Within DD-PBE0 on HSE06 geometries, a complex of a Cl-on-O substitution and a Ta-on-Zr substitution in baddeleyite (zirconia) (charge state 0, S = 1, O site with 3 Zr neighbors at 2.09 Å on average, approximate C1 symmetry) is found to have a net spin on all the Cl atoms of 0.06 electrons, a net spin on all the O atoms of 0.50 electrons, a net spin on all the Ta atoms of 1.18 electrons and a net spin on all the Zr atoms of 0.27 electrons.